ωB97X-D3(BJ) predicts that the TS of the oxidative addition Ni(CO)3(g) + H2(g) → NiH2(CO)3(g) (step 2 of the 2-step path with 2S+1 = 1) has a length of the hydrogen–hydrogen bond that breaks during the reaction of 2.34 Å, a MBO(H–H), bond broken by the reaction of 0.00, a nickel–hydrogen distance of the shorter bond formed during the reaction of 1.45 Å, a bond order from Mayer analysis of the shorter Ni–H bond formed on going from reactants to products of 0.71, a Ni–H distance for the longer bond formed in the reaction of 1.57 Å and a MBO of the longer Ni–H bond formed by the reaction of 0.65.
ωB97X-D3(BJ) gives the transition state of the gas-phase silylation SiH2Cl2 + SiH2Cl2 → SiHCl2SiHCl2 + H2 (singlet path) a forming H–H bond length of 1.14 Å and a Mayer bond order for the newly forming hydrogen–hydrogen bond of 0.26.
ωB97X-D3(BJ) gives the abstraction reaction Ni(dmap)2(g) + H(g) → Ni(CH3N(CH3)CHCH(CH3)O)(dmap)(g) + H2(g) (dmap: 1-dimethylamino-2-propoxide) a r(H-H) for the newly formed bond in product 2 of 0.76 Å and a Mayer bond order of the new H-H bond in the second product of 1.00.
ωB97X-D3(BJ) predicts that the homogeneous gas-phase protolytic reaction between IrH(CO)4 and N2H4 producing Ir(NH2NH)(CO)4 and H2 has a r(H-H) for the newly formed bond in product 2 of 0.76 Å and a Mayer bond order of the new H-H bond in the second product of 1.00.